First-principles data

compound & case & functional & remark & result \\
\hline
non-crystalline Al$_{2}$O$_{3}$ layer over a non-crystalline InGaZn$_{4}$O$_{7}$ underlayer & Zn atom (bonded to 4 O at 1.98 to 2.22 Å; 2.5 Å from the defect's centre; 1.2 Å into the amorphous Al2O3 from the interface) at N on O's site with added H (charge +5; spin moment 1 μB; 1.1 Å into the amorphous InGaZn4O7 from the interface) in a stack & DFT-HSE06 & one small model of the interface; includes a wider rearrangement of the stack; atoms move off their sites & intrinsic-atomic-orbital (IAO) charge of Zn (ground state) 1.54 e \\
InAs (indium(III) arsenide) & aluminum interstitial defect, q = +3, defect density 1×10²⁰ cm⁻³, without phonon-carrier scattering & PBEsol (partly with r²SCAN force constants) + T-matrix and Boltzmann transport & the same calculation in r2SCAN missed its lab check on dopants that give free carriers; the defect's scattering is probably a little low; the host's gap nearly or wholly closes in this functional & reduction of the lattice thermal conductivity at 300 K 44 %; added thermal resistivity at 300 K 38 m K/kW \\
hydroxylated wurtzite ZnO(0001) with a bridging OH density of 5.6 × 10¹⁴ cm⁻² & surface O atom (bonded to H and Zn, and to Sn of the adsorbate; donating an H bond to O; 0.5 Å above the adsorbate-free surface's top heavy atom) beside the adsorbed product of the step O-Sn(NMe2)3* + H2O → O-Sn(NMe2)2(OH)* + HNMe2 (earlier: Sn(NMe2)4 binds at O-H and loses NMe2 as HNMe2), surface concentration Γ = 0.92 nm⁻² & HSE06 ΔSCF on r²SCAN+rVV10 geometries & its lab check passed, but had no case like this; the slab has an unscreened polarization field; the slab's own field lowers the top's lines by roughly 0.2 eV against the substrate's; the product may have lower forms & core-level O 1s binding energy (from the vacuum level of the adsorbate-free surface, calibrated to one measured line) 534.50 eV; core-level O 1s binding-energy shift (relative to the substrate's own line) 1.38 eV \\
fluorinated monoclinic HfO$_{2}$($\bar{1}$11) with 18.3 F per nm², after 4.6 exchanges per nm² of O for 2 F & one impact of a neutral 25 eV Ar atom, 0 K slab, normal-incidence trajectory whose line lies 0.85 Å from F 2.1 Å under the top and 1.61 Å from Hf 2.9 Å under the top & r²SCAN molecular dynamics & one trajectory, not a mean & greatest depth of the Ar (below the host's highest atom, negative above it) 2.45 Å; closest approach of the projectile to any F atom 1.67 Å; closest approach of the projectile to any Hf atom 2.16 Å; closest approach of the projectile to any O atom 2.77 Å \\
α-cristobalite SiO2(101) with 4.9 single silanols per nm² & band of the O-H stretch of weakly hydrogen-bonded OH bonded to Si (one mode per cell) at the reacting site before the step O-Ru(C5H5)(CO)2* + H2O → O-Ru(OH)(CO)2* + CpH (earlier: RuCpEt(CO)2 binds at O-H and loses Et as C2H6), 1.6 nm² cell & DFT-PBEsol & - & mean length of the stretching bonds 0.973 Å \\
amorphous phase of GeO$_{2}$ & one Ar atom, lowest-energy site in one cell, centered 2.87 Å from the nearest atom of the pristine glass, shortest contact Ar–O 2.99 Å & r²SCAN on r²SCAN+rVV10 geometries & not checked against measurements; a learned potential made the glass & solution energy (from the free gas, negative if bound) 0.01 eV \\
PtSSe over HfS$_{2}$ (S, Pt and Se planes from the bottom up) at the AbC AcB/AbC BaC midpoint stacking & stacking sequence read from the bottom up, capital letters denote anions, lattice-matched by strain & DFT (LDA) & not checked against measurements & energy relative to AbC AcB stacking 21.48 meV per unit cell; interlayer spacing between the facing atomic planes 2.918 Å; electrostatic potential step (vacuum above minus below) 582.0 mV \\
AlN (aluminum nitride) & interstitial nitrogen paired with interstitial nitrogen, charge 0, C1 symmetry, local vibrational mode: the 2nd highest of 3, mainly a stretch of N-N & DFT-r2SCAN & - & share of the mode's kinetic energy (on the other of the defect's two N) 0.60; share of the mode's kinetic energy (on an N 1.39 Å from the defect's N) 0.34; share of the mode's kinetic energy (on an Al 1.81 Å from the defect's N) 0.03; angle of the motion from the c axis (for the other of the defect's two N) 76 degrees \\